DFT (PBEsol) predicts that ScCu₂InO₄ (No. 12) has a compression modulus of 139 GPa.
MACE-MPA-0 (machine-learned potential) gives Zr₃CN₂ (No. 12) a compression modulus of 253 GPa.